Computed values

Within r2SCAN, vacancy-trapped sulfur in cubic Mo (space group No. 229) (S adjacent to 13 Mo) is found to have a d_min(S-Mo) of 2.53 Å and a d(S–V_Mo) with the vacancy at the nearest ideal Mo site of 0.33 Å.